Simulation summary

Hf$_{7}$Ca$_{2}$O$_{16}$ in No. 148, free carriers (electrons)
functional: HSE06 + spin-orbit coupling
maximum S²σ/τ at 300 K: 11 ×10¹⁰ W/(m K² s)
maximum S²σ/τ at 600 K: 8.8 ×10¹⁰ W/(m K² s)
maximum S²σ/τ at 900 K: 7.9 ×10¹⁰ W/(m K² s)

ZnPr$_{2}$BaO$_{5}$ in No. 140, at 300 K
functional: r2SCAN
phonon frequency at which cumulative κ$_{lat}$ reaches 50% of the total: 55 cm^-1
phonon frequency at which cumulative κ$_{lat}$ reaches 90% of the total: 208 cm^-1

ordered CdTe$_{0.2}$S$_{0.8}$ in No. 160
functional: r2SCAN+rVV10
distance to the convex hull: 33 meV atom⁻¹
atomization energy per atom: 2.84 eV atom⁻¹
crystal density: 5.08 g/cc
E$_{form}$ (SOC): -0.696 eV atom⁻¹

InGeNbO$_{6}$ in No. 102
functional: r2SCAN
u$_{rms}$ of O along c at 298 K: 0.067 Å
298 K rms displacement ⟨u_⊥c²⟩^(1/2) of oxygen atoms: 0.075 Å

AuCuTeSe$_{3}$ in No. 11
functional: HSE06 + spin-orbit coupling
undoped electrical conductivity over relaxation time along the best-conducting direction at 300 K: 0.0014 ×10¹⁸ per Ω m s
undoped electrical conductivity over relaxation time along the best-conducting direction at 600 K: 0.14 ×10¹⁸ per Ω m s
undoped electrical conductivity over relaxation time along the best-conducting direction at 900 K: 0.88 ×10¹⁸ per Ω m s
undoped electrical conductivity normalised by relaxation time τ (second principal axis, 300 K): 0.0013 ×10¹⁸ per Ω m s
undoped electrical conductivity normalised by relaxation time τ (second principal axis, 600 K): 0.11 ×10¹⁸ per Ω m s
undoped electrical conductivity normalised by relaxation time τ (second principal axis, 900 K): 0.60 ×10¹⁸ per Ω m s

W$_{3}$La$_{2}$O$_{12}$ in No. 15, free carriers (electrons)
functional: r2SCAN + spin-orbit coupling
900 K Seebeck coefficient when doped to 1e+18 carriers per cubic centimeter: -724 μV/K
900 K Seebeck coefficient when doped to 1e+19 carriers per cubic centimeter: -526 μV/K
900 K Seebeck coefficient when doped to 1e+20 carriers per cubic centimeter: -328 μV/K
900 K Seebeck coefficient when doped to 1e+21 carriers per cubic centimeter: -137 μV/K

Sc8N5 in R-3m
functional: r2SCAN
electrical resistivity at 300 K: 35.0 uOhm cm

Al$_{2}$MgGeN$_{4}$ in No. 121
functional: r2SCAN
remark: signs depend on the cell's orientation
piezoelectric modulus d$_{14}$: -2.9 pC/N
piezoelectric modulus d$_{36}$: -4.3 pC/N

BaPdP$_{2}$O$_{8}$ in No. 12
functional: r2SCAN
remark: without LO-TO splitting
highest-frequency Γ mode without LO–TO splitting: 1171 cm^-1

ordered Sn$_{0.25}$Ge$_{0.75}$S in No. 6
functional: r2SCAN+rVV10 and r2SCAN
dimensionless Fröhlich coupling strength for electrons: 0.613
conduction-band polaron binding energy: 21 meV
m*$_{pol}$ (electron): 0.56 m_e
hole Fröhlich coupling constant: 0.731
hole polaron binding energy: 25 meV
polaron mass for holes: 0.76 m_e

A15 SnTa$_{3}$
functional: r2SCAN
superconducting gap Δ: 4.1 meV
relative variation of the superconducting energy gap Δ: 20 %
London magnetic penetration depth: 88 nm
coherence length: 4.3 nm
phonon-enhanced Sommerfeld coefficient: 48 mJ/(K² mol of formula units)
N(E$_{F}$) for both spins: 1.66 per eV per atom

Suzuki-type CdNa$_{6}$Cl$_{8}$
functional: r2SCAN
maximum polar-mode LO frequency ω$_{LO}$: 253 cm^-1